optB86b-vdW gives the (100) RuCrO₄ surface [Cmmm, #65] (12.6 Å thick) (remark: doubtful) a work function of 5.73 eV. HSE predicts that the (112̄0) TiRhZn surface [P3̄m1, #164] (4.3 Å thick) has a work function of 3.93 eV. GGA-PBEsol predicts that a (112̄0) slab of Au₂InSn (ca. 8 Å thick, in the ordered crystal's own setting, outermost In sites occupied by Al) has a work function of 4.64 eV. v2-sregTM gives the (100) Hf₃NbCN₂ surface [Imm2, #44] (11.1 Å thick) a work function of 3.20 eV. HSE predicts that the (100) surface of PdIn2 [Fddd] (8.2 Å film) has a work function of 4.07 eV. HSE06+D3(BJ) predicts that a nanosheet of FeNiTe [P3̄m1, #164] (number of layers: 2) (remark: doubtful) has a work function of 4.56 eV. GGA-PBEsol predicts that the (100) Pd₈InAl₂ surface [C2/m, #12] (12.9 Å thick) has a work function of 4.50 eV. TASK predicts that the (101) Ca₃Mg₄ surface [I4/mmm, #139] (11.1 Å thick) has a work function of 2.98 eV. GGA-PBEsol gives a (110) slab of MgAgBi (thickness ~12 Å, Au replacing the outermost Ag atoms) a work function of 4.11 eV. r²SCAN gives the (101̄0) Mn₅Ni surface [P6̄2m, #189] (3.7 Å thick) a work function of 4.42 eV. HISS gives the (110) Sc₄WRu₅ surface [P4/mmm, #123] (6.6 Å thick) a work function of 4.31 eV. BEEF-vdW gives a nanosheet of FeTaTe₃ [P2₁/m, #11] (1 monolayer) a work function of 4.95 eV. HSE predicts that the (10-11) surface of Mg2ScPd2 [P-3m1] (12.7 Å film) has a work function of 3.57 eV. GGA-PBEsol predicts that the (100) Ni₇As₂Te surface [I4/mmm, #139] (7.6 Å thick) has a work function of 4.72 eV. MS0 predicts that the (112̄0) SrCaNiZn surface [R3m, #160] (8.3 Å thick) has a work function of 2.89 eV. r²SCAN gives a (010) film of Sc6Zn5Sn (about 7 Å thick ({110} on the underlying cubic axes), with Lu for the outermost Sc) a work function of 3.63 eV. r²SCAN gives the (110) Ag₃Cu₂ surface [P4mm, #99] (8.1 Å thick) a work function of 4.36 eV. r²SCAN gives the (010) surface of Au4CuGa [Cmmm] (5.4 Å film) (remark: doubtful: the k-mesh, or the interpolation on it, may be too coarse) a work function of 4.67 eV. r2SCAN+SOC predicts that the (110) surface of HfTa3WC5 [I4mm] (8.9 Å film) has a work function of 3.51 eV. WC predicts that the (10-10) surface of MgAl2B6 [P6/mmm] (18.2 Å film) has a work function of 5.08 eV. GGA-PBEsol gives the (101) surface of SrCu4Sn2 [I4/mcm] (14.0 Å film) a work function of 3.90 eV. HISS predicts that the (100) BaRhPdSb₂ surface [P4/nmm, #129] (7.0 Å thick) has a work function of 3.74 eV. SOGGA gives the (112̄0) Hf₂AlN surface [R3̄m, #166] (7.9 Å thick) a work function of 3.40 eV. r2SCAN+D3(BJ)+SOC predicts that the (100) TiVAs surface [P4/nmm, #129] (8.9 Å thick) has a work function of 3.98 eV.